First-principles data

compound, case, method, remark, result
clean Si(001) 2×1, "reaction H2S(g) → SH* + H* (dissociative adsorption) at facing atoms of two dimer rows (bare Si and bare Si), 2.36 nm² cell", HSE06-D3(BJ)//r2SCAN+rVV10, "r2SCAN+rVV10 missed its lab check on barriers; a state with two lone dangling bonds may have a lower, spin-polarized form", activation barrier (from the adsorbed state) 0.29 eV; transition-state energy (relative to the separated reactants) -0.80 eV; reverse barrier 1.60 eV
clean InAs(111)B-2×2, "reaction In(CH3)3(g) → In(CH3)2* + CH3* (dissociative adsorption) at two atoms of one trimer (bare As and bare As), 1.92 nm² cell", HSE06-D3(BJ)//r2SCAN+rVV10, r2SCAN+rVV10 missed its lab check on barriers, activation barrier (from the adsorbed state) 1.31 eV; transition-state energy (relative to the separated reactants) 0.44 eV; overall barrier (largest rise from any state to a later one) 1.31 eV